Simulation summary

Within PBE+D3(BJ), a freestanding sheet of WS₂ (tungsten(IV) sulfide) (bilayer, one layer rotated by 180°, S at the hollow site) is found to have an electron affinity (EA) of 3.82 eV.